Calculated properties

Task: estimate the PET-OMat-S (machine-learned potential) result for ordered InP0.5As0.5 (space group R3m).
Answer: frequency of the lowest Γ-point optical mode (negative values denote imaginary frequencies) 37.87 cm^-1

Task: estimate the AM05 result for HfCuAl (space group P4/nmm).
Answer: cell volume per atom 16.3 Å³/atom

Task: estimate the HSE06 result for ordered InP0.75Sb0.25 (space group R3m) (remark: without LO-TO splitting).
Answer: highest Γ-point phonon frequency 329 cm^-1

Q: What does r2SCAN give for MgPtCu2 (space group P4/mmm)?
A: The density of states within about 0.2 eV of the Fermi energy is 0.208 states/eV per atom, the avg. Fermi velocity v_F is 8.753 10⁵ m/s, the direction-averaged Drude plasma frequency is 6.048 eV, the ħω_p,ab is 6.456 eV, the ω_p ∥ c is 5.136 eV and the ρ_0λ averaged over transport directions is 13.70 10⁻¹⁶ Ω m².

Q: What does BEEF-vdW give for Ti2SiGe (space group Pmmm)?
A: The formation energy is -0.45 eV atom⁻¹.

Task: estimate the PBEsol result for NbW2B6 (space group R-3m).
Answer: cell volume per atom 8.8 Å³/atom

Q: What does HSE12 give for V3Ta2MoC6 (space group P4mm)?
A: The density of states within about 0.4 eV of the Fermi energy is 0.311 states/eV per atom.

Task: estimate the HSE06 result for Ti2TaCu (space group P4/mmm).
Answer: density of states within about 0.2 eV of the Fermi energy 0.885 states/eV per atom and avg. Fermi velocity v_F 4.127 10⁵ m/s